DFT results

| crystal | space group | system | functional | remark | result |
|---|---|---|---|---|---|
| trigonal Zn2CdMgS4 (11-20) | P3m1, #156 | slab thickness = 9.8 Å | r²SCAN | - | calculated lowest direct bandgap 2.838 eV |
| monoclinic TiHf2C3 | P2/m, #10 | vanadium substituting for titanium, sublattice concentration 1/4 | GGA-PBE | doubtful: it includes the strain energy of another functional's geometry | substitutional energy 1.2 eV |
| monoclinic Mo2S2SeTe | Cm, #8 | sheet, layer number N = 1 | HSE06@PBE | - | calculated lowest direct bandgap 2.043 eV |
| tetragonal Bi6HfSr | P4/mmm, #123 | - | LDA | - | DOS within ~0.4 eV of EF 0.585 states/eV per atom |
| tetragonal TaCrO4 (110) | I4_1md, #109 | slab thickness = 4.6 Å | HSE | - | valence band maximum below the vacuum level 7.8 eV |
| trigonal SnSi5C6 | P3m1, #156 | neutral antisite silicon on the tin sublattice, supercell of 48 atoms | HSE06@PBE | - | calculated maximum bandgap in the neighbourhood of the Fermi energy 2.071 eV; calculated ε(lowest unoccupied) − ε(highest occupied) 2.071 eV |
| WC-type VC (11-20) | - | slab thickness = 7.0 Å | GGA-PBEsol | - | magnetic moment per atom 0.0 μB per atom |
| Pt2Al3 | P-3m1 | (10-10) surface, 3.6 Å film | LDA | - | DOS within ~0.2 eV of EF 0.605 states/eV per atom |